Simulation summary

When Ti2VO6 [Pnnm] is calculated with r2SCAN+U, the electron mass parallel to the b-axis is 2.0 mₑ, the me* along c is 3.2 mₑ and the electron mass parallel to the a-axis is 17 mₑ.
We ran r2SCAN+U on Sr2CrNbO6 [C2/m, monoclinic] and found that its density-of-states mass of conduction electrons is 1.8 mₑ, its effective density of states at the conduction band edge at 300 K is 6.1e+19 cm⁻³, its gap to the next-higher conduction band in the same spin channel is 0.32 eV, its effective mass of holes is 2.8 mₑ, its DOS effective mass m*_DOS (holes) is 4.4 mₑ and its valence band effective density of states Nv at 300 K is 2.3e+20 cm⁻³.